Ba2TiZrO6 [P4/mmm, #123] by GGA-PBEsol → E_f -3.3 eV/atom